DFT results

DFT-PBEsol run on TiMo4 (space group R-3m), Ta replacing Ti, 1/7 substitution finished: DOS near EF (about ±0.4 eV) = 0.565 states/eV per atom